At the r2SCAN level, BaCaZnTe3 in Pnma shows an average volume per atom of 34 Å³/atom.
At the r²SCANh level, TaNbO5 in Cc shows an average volume per atom of 12 Å³/atom.
According to HSE06, CaGe2(BO3)2 in R-3 has an average volume per atom of 15 Å³/atom.
According to r2SCAN, Y8Pt8O27 in C2 has an average volume per atom of 12 Å³/atom.
According to r2SCAN, Cs2Rh2AlAs2Te2 in P-4m2 has an average volume per atom of 29 Å³/atom.
According to r²SCAN+rVV10, Rb2Tl2HgMn5Te8 in Pccm has an average volume per atom of 32 Å³/atom.
According to r2SCAN, Cs2Te2S in Pnma has an average volume per atom of 42 Å³/atom.
According to r²SCAN+D4, ScNb2N2 in P-3m1 has an average volume per atom of 12 Å³/atom.
According to r²SCANh, AgZnF5 in C2/c has an average volume per atom of 14 Å³/atom.
At the r2SCAN level, Fe4AlSi3 in Im-3m shows an average volume per atom of 10 Å³/atom.
According to HSE06, AgBeAuSiTe4 in I-4 has an average volume per atom of 28 Å³/atom.
According to r²SCAN+U, WMo2O6 in P4_2/mnm has an average volume per atom of 12 Å³/atom.
At the PBEsol level, TiVC2 in I41/amd shows an average volume per atom of 9 Å³/atom.
At the r²SCANh level, BaTaO2N in Pmc2_1 shows an average volume per atom of 14 Å³/atom.
At the r2SCAN level, Tl2Ta4O11 in C2/c shows an average volume per atom of 13 Å³/atom.
According to r2SCAN, Li4Ta2O7 in P-1 has an average volume per atom of 10 Å³/atom.